First-principles data

Cd3S2Te(100) surface (Imm2, No. 44), 8.5 Å film
functional: HSE
valence band maximum below the vacuum level: 6.28 eV

TlNiO3 (Pnma), (100) surface, 8.0 Å film
functional: HSE
valence band maximum below the vacuum level: 6.72 eV

LiBaBi(100) surface (P4/nmm, No. 129), 10.0 Å film
functional: HISS
valence band maximum below the vacuum level: 3.28 eV

Al3PAs2(100) surface (C2, No. 5), 11.9 Å film
functional: r²SCAN
valence band maximum below the vacuum level: 5.70 eV

Zn2CdS3(110) surface (Cmc21, No. 36), 5.8 Å film
functional: GGA-PBEsol
valence band maximum below the vacuum level: 6.05 eV

Sb4STe5 (Cm, No. 8), nanosheet, 1 layer
functional: HLE17
remark: doubtful
valence band maximum below the vacuum level: 6.16 eV

SnGe2 (I-4m2), (100) surface, 8.4 Å film, hydrogen-capped
functional: GGA-PBEsol
valence band maximum below the vacuum level: 4.37 eV

Cd2OTe (I-42d), (110) surface, 4.1 Å film
functional: HSE
valence band maximum below the vacuum level: 6.31 eV

SnGeSe4(101) surface (P-42c, No. 112), 10.1 Å film
functional: r²SCAN
valence band maximum below the vacuum level: 5.75 eV

LaYO3 (lanthanum yttrium oxide) (R-3, No. 148), (0001) surface, 10.2 Å film
functional: HSE
valence band maximum below the vacuum level: 3.55 eV

In2Ga3P4As(010) surface (Cm, No. 8), 6.0 Å film
functional: r²SCAN
valence band maximum below the vacuum level: 5.43 eV

Ca2HgSn(110) surface (Fm-3m, No. 225), 10.7 Å film
functional: HSE
valence band maximum below the vacuum level: 3.27 eV

Na3Sr3Sb2Bi, (10-10) film, about 14 Å thick (on the ordered crystal's own axes), with Eu for the outermost Sr
functional: HISS
valence band maximum below the vacuum level: 3.27 eV

hexagonal YH3O3(10-10) surface, 10.8 Å film
functional: SCAN
valence band maximum below the vacuum level: 5.95 eV

Y2AuCuSi2(11-20) surface (P-6m2, No. 187), 4.2 Å film
functional: HSE12
remark: doubtful: this k-mesh is coarse for a metal
valence band maximum below the vacuum level: 4.22 eV

BaTiSe3 (barium titanium selenide) (P3m1, No. 156), (11-20) surface, 9.0 Å film
functional: LDA
valence band maximum below the vacuum level: 4.17 eV